- Ag3Cu2(110) in I4/mmm, #139, 7.9 Å thick: HSE12s computed band gap 0.0 eV
- Cu2ZnSiS2Te2 in Fmm2, #42: PBEsol (remark: doubtful: the gap is so narrow that the bands may be crossed or inverted) computed band gap 0.1 eV
- RbKMgH4 in I4mm, (100) surface, 4.1 Å film: sX-LDA computed band gap 3.2 eV
- NbWV2S5Te3 in Pm, #6: SCAN+rVV10 computed band gap 0.0 eV
- TaW6(100) in I4/mmm, #139, 4.8 Å thick: HSE03 computed band gap 0.0 eV
- HfAgZn, (10-10)-oriented slab, ~13 Å thick, indexed on the ordered crystal's axes, outermost Ag replaced by Cu: HSE06 computed band gap 0.0 eV
- ScPtGe in Pnma, (001) surface, 7.4 Å film: HSE03 computed band gap 0.0 eV
- Ga2GeSe in I-42d, #122: PBEsol computed band gap 0.3 eV
- SrCd2, (110) film, about 11 Å thick, with Mg for the outermost Cd: HSE06 computed band gap 0.0 eV
- CeOBiS2(100) in P4/nmm, #129, 8.0 Å thick: PBEsol computed band gap 0.0 eV
- TiWB2 in Pmc21, #26: MS-PBEl computed band gap 0.0 eV
- barium stannate in R-3c, #167: B3LYP computed band gap 2.9 eV; vs experiment: BaSnO3 (perovskite, Pm-3m): band gap 3.1 eV
- Sc2TiO5 in Cmcm, (001) surface, 15.0 Å film: vdW-DF3-opt1 computed band gap 3.2 eV
- La5GaSe4(100) in I4/m, #87, 9.6 Å thick: r2SCAN+D4 computed band gap 0.0 eV
- ordered LiCu3Zr0.5Ti0.5Te4 in F-43m, #216: PBEsol computed band gap 1.1 eV
- SnTiNb2S8 in C2, #5, 2D slab, 2-layer stack: HSE06+D3(BJ) (remark: doubtful) computed band gap 0.7 eV